- breaking of the Si-O bond in a cluster model of SiO2, Si(OSiH3)2F-OSiH3, on reaction with NH3 in the aqueous phase, 3 further explicit waters, etchant at 1 mol/L, an alternative to the lowest path found, associative path: PBE0-D3(BJ)/SMD//B3LYP-D4 (remark: this method missed its lab check; the vibrations don't confirm a saddle) Gibbs energy barrier at 25 °C (largest rise from the reactants or any minimum reached first) 79.0 kJ/mol
- aqueous HF + H3O⁺ etch step on SiN_x (cage cluster Si4(NH)6, Si-N bond broken at corner SiF-NH, other corners H-passivated), 3 further explicit waters, etchant at 1 mol/L, its parts already together, associative path: r2SCAN-D4/SMD//B3LYP-D4 (remark: this method missed its lab check; ωB97M-V's Si-N barriers are far below those from measured etch rates) Gibbs energy barrier at 25 °C (largest rise from the reactants or any minimum reached first) 10.1 kJ/mol, log10 of the Eyring rate per bond in s⁻¹ (25 °C, 1 mol/L of preassociated etchant) 11.0